Relaxed structures from a DFT study of Zn on Al's site at the Al core of the 90° Shockley partial in AlAs (F-43m)

They can include metastable forms and reference structures, such as a clean host or a free molecule. Learned potentials proposed many of the starting structures, and made any amorphous part.

The defect in the dipole's cell (Al287As288Zn, charge +1), relaxed in r2SCAN:
576
Lattice="19.6482 -19.728 0.0167 22.0094 19.728 -0.0284 0 0 16.0645" pbc="T T T"
As 20.439 -16.857 0.014
Al 22.737 -16.023 0.02
As 15.681 -13.562 0.012
As 22.632 -13.562 0.011
Al 18.007 -12.738 0.013
As 10.99 -10.267 0.025
As 17.978 -10.274 0.007
Al 20.3 -9.455 0.004
Al 29.539 -6.213 0.019
Al 8.617 -6.085 0.02
As 29.607 -3.746 0.014
As 8.548 -3.639 0.025
Al 3.825 -2.869 0.016
Al 1.116 0.415 0.019
As 35.475 2.83 0.01
Al 23.521 3.717 -0.012
Al 37.802 3.705 -0.012
As 30.651 6.117 0.039
As 16.728 6.179 -0.004
As 23.632 6.173 -0.005
Al 19.038 6.989 -0.006
Al 25.965 6.992 0.003
Al 32.989 6.974 0.006
As 12.156 9.427 -0.011
As 19.059 9.441 0.003
As 26.002 9.454 0
Al 14.458 10.22 0.025
Al 21.364 10.277 -0.005
Al 28.33 10.286 0.013
As 21.325 12.737 -0.008
As 28.311 12.75 -0.002
Al 16.723 13.481 -0.004
Al 23.635 13.565 -0.01
As 23.519 16.025 -0.021
Al 18.888 16.827 -0.022
As 3.459 -0.418 0.083
Al 8.059 0.439 0.057
Al 30.636 3.637 0.098
As 14.432 12.664 0.072
Al 31.924 -3.019 0.229
As 32.48 -0.611 0.744
As 34.782 -0.619 1.75
Al 11.014 0.652 1.812
As 12.259 -3.622 1.887
As 28.852 -0.472 1.938
Al 24.37 0.43 1.928
As 16.98 -16.847 2.015
Al 19.294 -16.018 2.021
As 19.174 -13.561 2.018
As 26.059 -13.515 1.997
Al 14.48 -12.765 2.022
Al 21.484 -12.738 2.017
As 14.476 -10.285 2.015
As 21.452 -10.279 2.01
As 28.333 -10.26 1.998
Al 16.812 -9.456 2.017
Al 30.65 -9.518 2.007
Al 9.828 -9.398 2.035
Al 23.755 -9.447 2.01
As 30.644 -7.086 2.012
As 16.859 -6.985 2.017
As 23.79 -6.99 2.004
As 9.843 -6.909 2.021
Al 19.195 -6.171 2.008
Al 26.097 -6.181 2.003
Al 12.2 -6.079 1.974
As 5.037 -3.663 2.037
As 19.335 -3.704 2.008
As 26.199 -3.719 1.995
Al 35.154 -3.05 2.017
Al 14.644 -2.91 1.979
Al 21.674 -2.866 1.995
Al 28.505 -2.931 2.013
Al 7.374 -2.808 2.035
As 15.101 -0.441 2.017
As 22.016 -0.414 1.977
Al 17.467 0.412 1.992
Al 39.328 0.43 1.971
As 4.231 2.869 2.007
As 17.733 2.864 1.994
As 24.689 2.879 1.985
As 10.907 3.043 1.98
Al 34.2 3.586 2.021
Al 20.056 3.702 1.994
Al 27.059 3.684 1.999
Al 6.482 3.77 1.978
Al 13.224 3.78 2.028
As 34.149 6.081 2.004
As 13.28 6.211 1.998
As 20.166 6.159 2.003
As 27.139 6.151 2.007
Al 8.698 7.033 1.965
Al 15.594 6.98 2.013
Al 22.482 6.999 2.003
Al 29.486 6.964 2.05
As 15.607 9.422 2.028
As 29.515 9.447 2.022
As 22.52 9.46 2.005
Al 17.906 10.247 2.012
Al 24.84 10.291 2.006
As 17.868 12.7 2.014
As 24.815 12.756 2.001
Al 20.159 13.544 2.001
Al 27.139 13.597 2.003
As 20.041 16.003 1.987
Al 22.33 16.846 1.985
As 21.999 19.301 1.988
Al 32.936 -6.307 2.121
Al 4.675 0.427 2.057
As 7.078 -0.337 2.171
As 31.766 2.783 2.153
As 32.894 -3.872 2.264
Al 31.082 0.414 2.475
As 11.786 -0.445 3.829
Al 11.188 -2.864 3.94
As 38.122 -0.427 3.921
Al 27.703 0.419 3.893
Al 35.744 0.416 3.888
As 20.445 -16.856 4.027
Al 22.743 -16.025 4.034
As 15.679 -13.571 4.024
As 22.628 -13.569 4.025
Al 18.005 -12.745 4.024
Al 24.92 -12.736 4.023
As 10.991 -10.279 4.035
As 17.982 -10.283 4.019
As 24.882 -10.286 4.017
Al 20.302 -9.461 4.017
Al 27.182 -9.485 4.01
Al 13.321 -9.419 4.023
As 20.347 -6.999 4.011
As 27.185 -7.047 4.012
As 13.345 -6.936 4.007
Al 29.501 -6.337 4.02
Al 22.661 -6.165 4.009
Al 15.696 -6.135 4.021
Al 8.685 -6.027 4.034
As 29.494 -3.918 4.004
As 36.287 -3.775 4.047
As 15.808 -3.657 4.025
As 22.791 -3.705 4.001
As 8.702 -3.509 4.042
Al 3.797 -2.875 4.029
Al 18.186 -2.872 4.011
Al 25.107 -2.877 3.998
As 3.465 -0.419 4.018
As 18.515 -0.417 4.034
As 25.4 -0.421 3.967
Al 1.138 0.42 4
Al 20.883 0.421 3.995
As 28.211 2.841 4.028
As 14.325 2.884 3.998
As 21.191 2.872 3.997
As 35.454 2.857 4.009
As 7.541 3.024 4.021
Al 16.632 3.701 4.012
Al 23.528 3.71 3.993
Al 37.798 3.697 3.989
Al 9.811 3.855 4.038
As 16.717 6.152 4.018
As 23.642 6.173 4.005
As 9.84 6.28 3.981
Al 12.149 7.022 4.011
Al 19.025 6.976 4.012
Al 25.975 7.001 4.01
Al 32.991 6.959 4.019
As 19.053 9.43 4.015
As 12.15 9.455 4.012
As 26.02 9.472 4.011
Al 14.465 10.209 4.045
Al 21.357 10.27 4.013
Al 28.353 10.317 4.021
As 21.318 12.729 4.008
As 28.359 12.803 4.009
Al 16.725 13.496 4.03
Al 23.626 13.558 4.006
As 23.501 16.016 3.997
Al 18.885 16.848 3.986
Al 14.058 0.442 4.058
Al 30.622 3.629 4.149
As 30.647 6.109 4.082
As 14.45 12.643 4.088
Al 31.705 -3.044 4.267
Al 8.024 0.626 4.296
As 31.191 -0.624 4.801
Al 10.327 0.62 5.472
As 28.878 -0.617 5.774
As 34.812 -0.483 5.928
Al 39.31 0.417 5.939
As 16.96 -16.858 6.027
Al 19.281 -16.03 6.034
As 19.166 -13.571 6.034
As 26.054 -13.517 6.048
Al 14.516 -12.732 6.035
Al 21.477 -12.748 6.034
As 14.496 -10.264 6.026
As 21.444 -10.288 6.027
As 28.331 -10.255 6.024
Al 23.747 -9.458 6.022
Al 30.645 -9.499 6.041
Al 9.831 -9.41 6.044
Al 16.828 -9.448 6.025
As 30.643 -7.062 6.049
As 16.873 -6.983 6.014
As 23.776 -7.004 6.02
As 9.842 -6.918 6.043
Al 19.206 -6.168 6.016
Al 26.083 -6.209 6.021
Al 12.193 -6.084 6.03
As 26.16 -3.758 6.015
As 5.009 -3.705 6.03
As 19.345 -3.706 6.007
As 12.248 -3.591 6.046
Al 28.47 -3.037 6.001
Al 21.68 -2.867 6.009
Al 35.13 -2.947 6.036
Al 7.324 -2.824 6.038
As 22.016 -0.416 5.995
Al 24.342 0.443 5.986
As 4.206 2.872 6.037
As 17.743 2.861 6.015
As 24.671 2.889 6.009
As 10.969 2.953 5.965
Al 20.061 3.696 6.009
Al 27.028 3.707 6.012
Al 13.251 3.751 6.012
As 13.286 6.194 6.005
As 20.17 6.156 6.017
As 27.129 6.168 6.025
As 34.197 6.158 6.027
Al 8.696 7.035 6.004
Al 15.593 6.979 6.031
Al 22.484 6.991 6.014
As 22.518 9.451 6.018
As 29.51 9.462 6.036
Al 17.911 10.24 6.026
Al 24.838 10.277 6.019
As 17.88 12.689 6.026
As 24.803 12.738 6.013
Al 20.163 13.553 6.015
Al 27.124 13.567 6.013
As 20.042 16.015 5.998
Al 22.332 16.854 6.003
As 22.017 19.314 5.978
Al 32.945 -6.299 6.108
Al 14.658 -2.816 6.053
As 6.752 -0.419 6.124
Al 4.476 0.411 6.075
Al 17.365 0.416 6.056
Al 34.277 3.696 6.052
Al 6.467 3.763 6.056
Al 29.474 6.984 6.064
As 15.609 9.422 6.05
As 32.911 -3.859 6.195
As 14.979 -0.359 6.165
As 31.944 2.833 6.173
Al 32.598 0.456 6.488
As 10.203 -0.414 7.733
As 25.556 -0.413 7.935
Al 27.941 0.425 7.907
Al 35.97 0.396 7.889
As 20.43 -16.859 8.048
As 15.683 -13.566 8.046
As 22.627 -13.563 8.045
Al 18.009 -12.741 8.044
Al 24.912 -12.696 8.041
As 17.981 -10.278 8.036
As 24.894 -10.246 8.034
Al 20.302 -9.456 8.035
Al 13.327 -9.438 8.036
Al 27.199 -9.44 8.029
As 13.371 -6.964 8.016
As 20.346 -6.992 8.028
As 27.227 -6.989 8.033
Al 15.72 -6.161 8.024
Al 22.662 -6.161 8.027
As 36.281 -3.797 8.024
As 15.857 -3.7 8.012
As 22.799 -3.695 8.018
As 29.607 -3.745 8.046
Al 18.215 -2.879 8.018
Al 25.119 -2.86 8.015
Al 10.837 -2.802 7.953
As 18.585 -0.433 7.996
As 38.275 -0.435 7.98
Al 20.902 0.424 7.995
As 35.475 2.829 8.043
As 7.619 2.878 8.026
As 21.197 2.875 8.017
As 28.241 2.863 8
As 14.404 3.013 8.017
Al 23.527 3.718 8.018
Al 37.803 3.702 8.022
Al 9.864 3.781 7.977
Al 16.688 3.763 8.024
As 9.846 6.223 7.992
As 16.755 6.201 8.035
As 23.635 6.174 8.027
Al 12.15 6.996 8.014
Al 19.053 7.006 8.028
Al 25.966 6.991 8.035
Al 32.99 6.97 8.038
As 12.153 9.431 8.02
As 19.069 9.455 8.036
As 26.001 9.453 8.032
Al 21.371 10.285 8.027
Al 28.33 10.278 8.046
As 21.327 12.743 8.024
As 28.302 12.743 8.031
Al 16.724 13.483 8.028
Al 23.636 13.567 8.023
As 23.517 16.025 8.012
Al 18.889 16.828 8.011
Al 22.725 -16.025 8.056
As 10.991 -10.27 8.058
Al 29.539 -6.212 8.051
Al 8.616 -6.134 8.055
As 8.518 -3.675 8.06
Al 3.82 -2.869 8.051
As 3.447 -0.42 8.12
Al 1.108 0.413 8.055
Al 7.914 0.401 8.103
Al 30.635 3.636 8.13
As 30.651 6.117 8.071
Al 14.457 10.222 8.058
As 14.432 12.666 8.104
Al 31.925 -3.018 8.261
Al 13.959 0.615 8.268
As 32.481 -0.611 8.776
Al 11.644 0.614 9.418
As 34.782 -0.618 9.783
As 12.263 -3.577 9.895
As 26.059 -13.524 10.03
As 14.479 -10.29 10.047
As 21.451 -10.278 10.043
As 28.331 -10.262 10.029
Al 16.816 -9.462 10.044
Al 30.647 -9.516 10.039
Al 23.754 -9.445 10.044
As 30.643 -7.084 10.045
As 16.866 -6.993 10.039
As 23.789 -6.987 10.037
Al 19.2 -6.172 10.036
Al 26.096 -6.177 10.036
Al 12.198 -6.069 9.992
As 19.345 -3.707 10.029
As 26.197 -3.715 10.027
Al 35.153 -3.05 10.05
Al 21.681 -2.863 10.023
Al 28.504 -2.93 10.045
Al 14.703 -2.837 10.001
As 28.848 -0.471 9.969
As 15.286 -0.436 10.042
As 22.037 -0.412 9.993
Al 17.555 0.409 10.031
Al 24.383 0.433 9.953
Al 39.333 0.429 10.009
As 4.222 2.865 10.041
As 10.964 2.943 9.966
As 17.772 2.868 10.026
As 24.694 2.882 10.018
Al 20.076 3.709 10.03
Al 27.062 3.687 10.031
Al 6.478 3.755 10.007
Al 13.226 3.81 9.992
As 34.149 6.08 10.037
As 13.295 6.24 10.033
As 20.18 6.165 10.035
As 27.141 6.154 10.039
Al 8.699 7.03 9.991
Al 15.604 6.995 10.039
Al 22.491 7.004 10.036
As 22.524 9.464 10.037
Al 17.911 10.256 10.044
Al 24.843 10.292 10.04
As 17.871 12.708 10.047
As 24.815 12.755 10.034
Al 20.162 13.548 10.034
Al 27.138 13.591 10.043
As 20.043 16.007 10.02
Al 22.331 16.848 10.02
As 22.007 19.303 10.033
As 16.98 -16.848 10.051
Al 19.293 -16.019 10.058
As 19.174 -13.562 10.052
Al 14.48 -12.769 10.054
Al 21.483 -12.738 10.052
Al 9.833 -9.402 10.07
As 9.847 -6.909 10.06
As 5.038 -3.672 10.066
Al 7.367 -2.804 10.111
Al 4.649 0.42 10.108
Al 34.199 3.585 10.054
Al 29.488 6.965 10.083
As 15.614 9.436 10.061
As 29.517 9.449 10.056
Al 32.935 -6.306 10.154
As 7.03 -0.351 10.245
As 31.764 2.784 10.186
As 32.893 -3.871 10.297
Al 31.079 0.414 10.507
As 11.795 -0.387 11.735
Al 27.702 0.42 11.927
Al 35.743 0.417 11.921
As 24.882 -10.286 12.048
Al 27.182 -9.485 12.04
Al 13.32 -9.411 12.046
As 20.345 -6.997 12.044
As 27.184 -7.047 12.044
As 13.344 -6.926 12.025
Al 22.659 -6.162 12.042
Al 15.703 -6.15 12.041
As 29.493 -3.917 12.037
As 15.831 -3.683 12.032
As 22.789 -3.701 12.034
Al 18.205 -2.876 12.034
Al 25.106 -2.873 12.032
Al 11.227 -2.787 11.985
As 25.399 -0.417 12.003
As 38.121 -0.426 11.956
Al 1.147 0.42 12.05
Al 14.088 0.407 11.975
Al 20.952 0.422 12.033
As 14.33 2.87 11.976
As 21.209 2.877 12.036
As 35.453 2.857 12.043
As 7.56 3.006 12.038
Al 16.628 3.696 12.017
Al 23.54 3.716 12.031
Al 37.798 3.697 12.023
Al 9.84 3.818 11.969
As 16.724 6.15 12.043
As 23.649 6.178 12.04
As 9.848 6.256 11.991
Al 12.147 7.029 12.029
Al 19.029 6.977 12.039
Al 25.98 7.006 12.045
As 19.056 9.431 12.046
As 12.149 9.461 12.046
As 26.025 9.476 12.045
Al 21.359 10.272 12.044
As 21.32 12.731 12.041
As 28.367 12.809 12.045
Al 23.628 13.559 12.04
As 23.504 16.018 12.028
Al 18.886 16.849 12.019
As 20.447 -16.856 12.065
Al 22.746 -16.027 12.07
As 15.678 -13.571 12.058
As 22.629 -13.57 12.06
Al 18.005 -12.745 12.057
Al 24.922 -12.737 12.051
As 10.992 -10.276 12.072
As 17.981 -10.283 12.052
Al 20.301 -9.459 12.05
Al 29.5 -6.336 12.053
Al 8.695 -6.011 12.076
As 36.287 -3.774 12.08
As 8.73 -3.496 12.083
Al 3.802 -2.876 12.065
As 3.478 -0.419 12.087
As 18.624 -0.432 12.053
As 28.212 2.843 12.062
As 30.647 6.111 12.115
Al 32.991 6.962 12.053
Al 14.465 10.212 12.074
Al 28.358 10.323 12.057
As 14.45 12.645 12.121
Al 16.725 13.498 12.063
Al 30.622 3.63 12.182
Al 31.704 -3.043 12.3
Al 8.062 0.609 12.331
As 31.189 -0.624 12.833
Al 10.397 0.666 13.437
As 28.876 -0.617 13.808
Al 13.233 3.76 13.947
As 16.87 -6.984 14.048
Al 12.201 -6.05 14.049
As 26.158 -3.758 14.049
As 19.345 -3.708 14.043
Al 28.468 -3.037 14.034
Al 21.682 -2.867 14.046
As 34.809 -0.483 13.959
As 15.109 -0.446 14.03
Al 17.478 0.411 14.037
Al 24.354 0.443 14.033
Al 39.309 0.419 13.974
As 17.734 2.864 14.038
As 24.676 2.89 14.047
As 10.958 2.999 13.962
Al 20.061 3.7 14.04
Al 27.032 3.709 14.048
As 13.291 6.198 14.026
As 20.168 6.157 14.048
Al 8.705 7.025 14.011
Al 15.595 6.982 14.046
Al 22.485 6.993 14.047
As 24.807 12.741 14.046
Al 20.164 13.552 14.047
Al 27.13 13.574 14.049
As 20.043 16.015 14.03
Al 22.334 16.854 14.035
As 22.014 19.313 14.016
As 16.961 -16.856 14.061
Al 19.283 -16.028 14.069
As 19.166 -13.569 14.068
As 26.061 -13.517 14.074
Al 14.514 -12.726 14.066
Al 21.477 -12.746 14.066
As 14.492 -10.257 14.053
As 21.443 -10.286 14.061
As 28.335 -10.263 14.05
Al 23.747 -9.457 14.053
Al 30.646 -9.498 14.074
Al 9.833 -9.394 14.079
Al 16.826 -9.447 14.058
As 30.642 -7.061 14.083
As 23.774 -7.002 14.052
As 9.851 -6.903 14.081
Al 32.944 -6.299 14.14
Al 19.203 -6.17 14.051
Al 26.082 -6.209 14.053
As 5.016 -3.697 14.059
As 12.265 -3.582 14.062
Al 14.654 -2.908 14.056
Al 35.129 -2.947 14.069
Al 7.346 -2.841 14.093
As 22.033 -0.417 14.054
Al 4.536 0.415 14.13
As 4.226 2.872 14.068
Al 34.276 3.697 14.085
Al 6.487 3.765 14.066
As 27.132 6.171 14.059
As 34.197 6.16 14.06
Al 29.476 6.99 14.098
As 15.61 9.423 14.08
As 22.519 9.453 14.051
As 29.514 9.467 14.071
Al 17.911 10.239 14.055
Al 24.839 10.28 14.052
As 17.88 12.688 14.059
As 32.911 -3.859 14.227
As 6.831 -0.42 14.193
As 31.943 2.834 14.206
Al 32.597 0.456 14.52
As 10.472 -0.359 15.791
Al 27.943 0.424 15.944
Al 35.966 0.397 15.92
As 13.364 -6.96 16.044
Zn 10.886 -2.831 16.006
As 25.558 -0.415 15.98
As 38.269 -0.437 16.01
Al 20.894 0.422 16.043
Al 14.435 0.63 16.045
As 28.242 2.862 16.034
As 14.307 3.012 16.031
Al 16.662 3.74 16.048
Al 9.848 3.812 15.971
As 9.846 6.242 16.023
Al 12.155 6.992 16.036
Al 24.916 -12.695 16.067
As 24.895 -10.247 16.064
Al 13.325 -9.43 16.066
Al 27.203 -9.446 16.057
As 20.342 -6.991 16.064
As 27.228 -6.994 16.063
Al 15.713 -6.168 16.061
Al 22.66 -6.162 16.062
As 36.281 -3.799 16.056
As 15.852 -3.704 16.054
As 22.796 -3.697 16.056
Al 18.21 -2.89 16.054
Al 25.118 -2.862 16.051
As 18.564 -0.437 16.051
As 7.622 2.893 16.056
As 21.186 2.873 16.051
